DFT results

At the HSE06-D3//r2SCAN+rVV10 level, OH adsorbed on amorphous Al2O3 with 7.2 F per nm² (molecular adsorption, coverage 0.90 nm⁻²) (remark: not checked against measurements; one small patch, and a learned potential made the glass; the surface is metastable, as it has a lower form) shows an energy of adsorption, negative when adsorption is favorable of -1.82 eV. At the r2SCAN+rVV10 level, Ni(111) + 19.2 S/nm² (adsorbed on the bare surface) (surface unit cell of 0.62 nm²) (remark: a rebuilt layer, which a real surface needn't reach; its electronic state is in doubt) shows a broken back-bond count per simulation cell of 46. According to PBE0-D3(BJ)//ωB97X-D3(BJ), Ru(CO)4 + SiH2Cl2 → Ru(SiH2Cl)Cl(CO)4 (gas phase, oxidative addition) (remark: the same calculation in ωB97M-V missed its lab check on transition metals' reaction enthalpies) has a ΔH_rxn at 298 K of -89.1 kJ mol⁻¹. At the HSE06 level, the tin–zinc complex (SnIn–ZnGa) in indium gallium zinc oxide (InGaZnO4) (P2/m, #10) (ordered Ga and Zn rows, Q = +1, electron spin 1/2, site: In, coordination: 6 × O (d_avg = 2.19 Å), pseudo-Cs symmetry) shows a N↑ − N↓ summed over all Ga atoms of -0.01 electrons, a N↑ − N↓ summed over all In atoms of 0.00 electrons, a N↑ − N↓ summed over all O atoms of 1.00 electrons, a N↑ − N↓ summed over all Sn atoms of 0.00 electrons and a N↑ − N↓ summed over all Zn atoms of 0.01 electrons. According to HSE06, a nickel interstitial (Ni_i) in 3C-carborundum (F-43m, #216) (remark: a lower state may be missing; less sure for a partly filled d or f shell; this method missed its lab check) has a transition level ε(1+/0) measured from the VBM of 0.66 eV and a transition level ε(1+/0) measured down from the CBM of 1.57 eV. According to HSE06 ΔSCF on r2SCAN geometries, an O atom (of a hydroxyl; neighbours Zn at 2.00 Å (which has 5 O), Zn at 2.00 Å (4 O), Zn at 2.02 Å (4 O); H at 1.022 Å; 1.02 Å from the defect) at interstitial H (charge +1; as a hydroxyl; nearest metals Zn at 2.4 Å, Zn at 2.4 Å, Zn at 2.4 Å, Zn at 2.5 Å and Zn at 2.5 Å) in amorphous In-Zn oxide (In:Zn = 1:5) (remark: a learned potential made the glass; without the cell's charged background, about 0.2 eV higher per unit of positive charge) has a ΔBE(O 1s) relative to the O mean in the defect-free film of 1.40 eV. According to r2SCAN + Boltzmann transport with a constant mean free path, LuAuGe (P63mc, #186) (structure optimized with r2SCAN) (remark: this method missed its lab check; the mean Hall coefficient's sign depends on the scattering that is assumed) has a 295 K ordinary Hall coeff. (low field, B along a, − for electrons, + for holes) of -88.5 ×10⁻¹⁰ m³/C, a low-field ordinary Hall coeff. (295 K, B ∥ c, n-type negative) of -10.0 ×10⁻¹⁰ m³/C and a direction-averaged ordinary low-field Hall coefficient R_H at 295 K (negative for electrons) of -62.3 ×10⁻¹⁰ m³/C. According to ωB97M-V without VV10//ωB97X-D3(BJ), gaseous BH3(OH2) (name: aquatrihydridoboron) has a permanent dipole moment of 4.33 D. According to r2SCAN+rVV10, a C atom (in CH3; bonded to 3 H, and to 3 Ru of the surface) of reacted SiMe3(OEt) (split into C4H11OSi (on Ru) and CH3 (on Ru)) on adsorbate-free Ru(0001) (at a coverage of 0.99/nm²) (remark: other products may be lower) has a minimum C–H bond length of 1.11 Å, a max. C-H bond distance of 1.12 Å, a d_min(C_ads–Ru_surf) of 2.27 Å, a distance from C to the farthest surface Ru atom bonded to it of 2.30 Å and a height along the surface normal, measured from the adsorbate-free slab's topmost heavy atom of 1.7 Å. According to ωB97M-V//ωB97X-D3(BJ), gaseous TaCl(NH2)⁺ (cation of: amidochlorotantalum) (remark: a ground state's spin is unsure) has a ground state multiplicity M of 3. According to HISS, a tungsten interstitial (W_i) in wurtzite gallium mononitride (spin magnetic moments of 0 and 1 μB in charge states +4 and +3, respectively, metastable in charge state +4) (remark: such values missed their lab check) has a reorganization energy in charge state +4, from the optimized geometry of charge state +3 of 0.75 eV, a Huang–Rhys factor S for relaxation in charge state +4 from the geometry of charge state +3 of 24, an effective phonon energy ħΩ in charge state +4, along the +4/+3 configuration coordinate of 27 meV, a reorganization energy in charge state +3, from the optimized geometry of charge state +4 of 0.72 eV, a Huang–Rhys factor S for relaxation in charge state +3 from the geometry of charge state +4 of 24 and an effective phonon energy ħΩ in charge state +3, along the +4/+3 configuration coordinate of 26 meV. At the PBE0-D3(BJ) level, the gas-phase reaction SnCl3(NiPr2) → SnCl3(NHiPr) + propene (remark: not checked against measurements) shows a single-step enthalpy barrier at 298 K of 254.2 kJ mol⁻¹ and a single-step entropy of activation, ΔS‡, at 298 K and 1 bar of -4 J/(mol K). At the ωB97M-V//ωB97X-D3(BJ) level, gaseous IrO (name: iridium monoxide) (remark: the doublet is spin-contaminated, so the true gap may differ much; a ground state's spin is unsure) shows an electronic spin-state splitting E_doublet − E_quartet of 0.27 eV. At the HSE06 ΔSCF level, a Si atom (bonded to 4 O at 1.58 to 1.89 Å; 3.2 Å from the defect's centre; 2.3 Å into the amorphous SiO2 from the interface at the C face (000-1) of 4H-SiC) at an O vacancy (charge +2; 3.8 Å into the amorphous SiO2 from the interface at the C face (000-1) of 4H-SiC) in a stack of SiO2 on the polar faces of 4H-SiC (remark: atoms' shifts narrowly missed their lab check; one small model of the interface; atoms move off their sites; the frozen core made Si's shifts 12% too large in test molecules) shows a Si 2p core-level shift relative to the same atom in the defect-free structure of 1.82 eV. According to HSE06 on r2SCAN geometries, Zn_Al at the (110) APB in aluminium arsenide (AlAs) (F-43m, #216) (with an in-plane translation away from the ideal structure, q = -1) (remark: not checked against measurements; the reference site may not be converged) has an E_seg at the site nearest the fault plane, negative for binding of 0.114 eV and a minimum segregation energy among sites near the fault, negative if attractive of -0.064 eV. According to HISS, a niobium atom occupying a silicon lattice site (NbSi) in β-trisilicon tetranitride (N↑ − N↓ equivalent to 1 μB at q = -2 and 0 μB at q = -3) (remark: one charge is never the lowest (negative U); this method missed its lab check) has a transition level ε(2-/3-) measured from the VBM of 6.55 eV and a transition level ε(2-/3-) measured down from the CBM of 0.07 eV. At the ωB97X-D3(BJ) level, gaseous HCOCl⁺ (doublet, cation of: formyl chloride) shows an energy of zero-point vibrations of 0.478 eV. At the ωB97M-V//ωB97X-D3(BJ) level, the gas-phase abstraction Ru(EtCp)(dmpd) + OH → Ru(CH3C(CH2)CHC(CH2)CH2)(EtCp) + H2O (dmpd: 2,4-dimethylpentadienyl) (remark: this method missed its lab check on activation energies; part of the path wasn't followed, so the barrier may be higher) shows an enthalpic barrier at 298 K from infinitely separated reactants along the doublet reaction path of -17.0 kJ mol⁻¹. According to rev-vdW-DF2, Si-terminated CoSi2(111) with an adlayer of CH3 (1.12 nm² surface supercell) (remark: not checked against measurements; the surface itself rearranges; at best metastable in rev-vdW-DF2; a forced packing, past saturation; the thin slab's top layer has slid) has an integral adsorption energy per adsorbate at 11.7 nm⁻² (negative if bound) of -1.67 eV. At the r2SCAN level, Mo3Pt2N (P4132) (r2SCAN structure) shows a G/A (ballistic) across (001) of 0.110 ×10¹⁵ S/m², a G/A (ballistic) across (110) of 0.105 ×10¹⁵ S/m² and a G/A (ballistic) across (111) of 0.107 ×10¹⁵ S/m². According to scalar-relativistic PBE0, the Cr–Fe pair (neutral atoms, isolated) (ΔE = E_pair − ΣE_atom, lowest electronic state identified) (remark: not checked against measurements) has a two-body interaction energy at 1.1 Å separation of 29.75 eV, a two-body interaction energy at 1.2 Å separation of 16.09 eV, a two-body interaction energy at 1.3 Å separation of 8.719 eV, a two-body interaction energy at 1.4 Å separation of 5.027 eV, a two-body interaction energy at 1.5 Å separation of 3.349 eV and a two-body interaction energy at 1.6 Å separation of 2.602 eV. According to HSE06, a selenium atom occupying a nitrogen lattice site (SeN) in wurtzite aluminium nitride (P63mc, #186) (atoms exchanged with reservoirs of the pure elements) (remark: not checked against measurements) has a midgap formation energy of 3.67 eV, a lowest-formation-energy charge state at midgap of 1 e, a ΔE_f(q = +1) with the Fermi energy at the VBM of 0.87 eV and a ΔE_f(q = 0) with the Fermi energy at the VBM of 6.10 eV. At the r2SCAN level, the midpoint of the slip by 1/2[1-11] on (110) in a random bcc W0.5V0.5 alloy (without segregation) (remark: not checked against measurements) shows a generalised stacking fault energy of 1334 mJ/m². According to r2SCAN, an ordered alloy with C on 1 of 8 Si sites in Si (Fd-3m) (neutral Si7C cell of symmetry P-43m, in shear on (111) along [11-2], other stresses relaxed) has a change in volume when sheared to 21% strain of -1.8 %, a change in volume when sheared to 24.5% strain of -2.4 %, a change in volume when sheared to 26.5% strain of -2.8 %, a change in volume when sheared to 28% strain of -3.2 % and a change in volume when sheared to 31.5% strain of -4.2 %. At the transition-state theory on rev-vdW-DF2//r2SCAN+rVV10 level, the reaction O-[C3H7Cl2Si]* + Hf(NMe2)4 → O-Hf(NMe2)3* + [C3H7Cl2Si]NMe2* (Hf(NMe2)4 = tetrakis(dimethylamido)hafnium) at a full inhibitor layer of trichloro(propyl)silane (bound by Si(nPr)Cl3 + H* → SiC3H7Cl2* + HCl; 2.5 per nm²) on amorphous HfO2 with 6.7×10¹⁴ OH/cm² (supercell area 1.19 nm², p_gas = 10 Pa) (remark: not checked against measurements; one patch of a glass that a learned potential made; with estimated vibrations) shows a log10(k/s⁻¹) from the adsorbed state at 250 °C of -17.4. At the r2SCAN on r2SCAN+rVV10 geometries level, a surface Si atom (bonded to H, Si and Ge, and to O of the adsorbate; level with the adsorbate-free surface's top heavy atom) beside reacted Hf(OMe)4 (inserted into a surface Ge-Si bond) on H-terminated Si0.5Ge0.5(100)-(2×1) (one H per dimer atom) (at a coverage of 0.82/nm²) (remark: one random arrangement of the alloy; other products may be lower) shows a ground-state q_Bader(Si) of 1.34 e and a Bader charge on Si in the core-hole state, including the charge of the hole of 0.59 e. According to PBE0-D3(BJ) on r2SCAN+rVV10 geometries, one CH4 molecule in borophosphosilicate glass with three B and two P to 14 Si (modelled as Si28B6P4O75) (remark: not checked against measurements; the glass is a bond-switching model) has an energy of solution at the energetically preferred site (w.r.t. the free gas, negative means bound, median of 5 model cells) of -0.27 eV. At the rev-vdW-DF2 level, the reaction 1/2 [RhCl(CO)2]2(g) + 3/2 [Al(CH3)2Cl]2(g) + 2 H2(g) → RhAl(s) + 2 Al(CH3)Cl2(g) + 2 CO(g) + 4 CH4(g) (remark: this method missed its lab check, putting depositions too far uphill) shows an electronic energy of reaction of -2.12 eV, a ΔG_rxn (200 °C, each gas at 1 bar) of -4.57 eV, a ΔG_rxn (300 °C, each gas at 1 bar) of -5.10 eV and a ΔG_rxn (400 °C, each gas at 1 bar) of -5.60 eV. At the binary-encounter-Bethe (BEB) theory on Hartree-Fock orbitals with an ωB97M-V threshold level, gaseous NbF5(NH3) (name: amminepentafluoroniobium) (remark: not checked against measurements; Hartree-Fock's electronic state may differ from DFT's) shows a total electron-impact ionization cross section at 200 eV of 9.57 Å², a total electron-impact ionization cross section at 500 eV of 6.39 Å² and a total electron-impact ionization cross section at 1000 eV of 4.08 Å². According to HSE06, Ge:ZrO2, tetragonal P42/nmc, 3.12% cation-site substitution with 1.56% O-site vacancies that are not charge-compensated (fully relaxed, single Zr31GeO63 SQS) (remark: not checked against measurements) has a calculated E_gap (counting any defect levels) of 3.96 eV. At the ωB97M-V//ωB97X-D3(BJ) level, the gas-phase dissociative ionization e⁻ + IrCp(chd) → Ir(chd) + Cp⁺ + 2 e⁻ (chd: 1,3-cyclohexadiene) (remark: not checked against measurements) shows a thermochemical onset at 0 K of 13.89 eV. According to r2SCAN+rVV10, one Zn atom on free-standing monolayer 1H-WSe2 with one W vacancy (where it lands from below) (remark: this method missed its lab check) has a height above the mid-plane of the sheet of 0.00 Å.